Computed values

Calculations on YPdZn (Pnma) with DFT (r2SCAN) yield a formation energy of -0.77 eV per atom. With DFT (r2SCAN), we obtain for Cs2AlU3O12 (R-3m) a formation energy of -2.99 eV per atom. With DFT (r2SCAN), we obtain for Nb4MoSb4 (I4/m) a formation energy of -0.30 eV per atom. With DFT (r2SCAN), we obtain for Sr2Au4GeSi3 (P-4m2) a formation energy of -0.50 eV per atom. Calculations on TlNbWO6 (Imma) with DFT (r2SCAN) yield a formation energy of -2.35 eV per atom. Calculations on Ca2Ge2Bi (P4/mbm) with r2SCAN+rVV10 yield a formation energy of -0.67 eV per atom. With r2SCAN+rVV10, we obtain for KICl4 (I4/mcm) a formation energy of -1.05 eV per atom. Measurements on KICl4 (monoclinic, H0_10, P21/c) find a formation enthalpy of -0.985 eV/atom (298 K). With DFT (r2SCAN), we obtain for Mg3Zn2In2 (C2/m) a formation energy of -0.05 eV per atom. Calculations on CeAgSb2 (P4/nmm) with r2SCAN+rVV10 yield a formation energy of -0.79 eV per atom. Calculations on Li2AgVCl6 (R3) with r2SCAN+U yield a formation energy of -1.53 eV per atom. Calculations on MnAgAuGa (P-4m2) with DFT (r2SCAN) yield a formation energy of -0.13 eV per atom. With DFT (r2SCAN), we obtain for HfZnAl2 (P4/mmm) a formation energy of -0.42 eV per atom. With DFT (r2SCAN), we obtain for LuPdAl (P-62m) a formation energy of -0.90 eV per atom. Calculations on TmSb (Pm-3m) with r2SCAN+rVV10 yield a formation energy of -0.88 eV per atom. With DFT (r2SCAN), we obtain for La7Co4InGe12 (P4/m) a formation energy of -0.64 eV per atom. With DFT (r2SCAN), we obtain for K2OsNCl5 (Pnma) a formation energy of -1.24 eV per atom.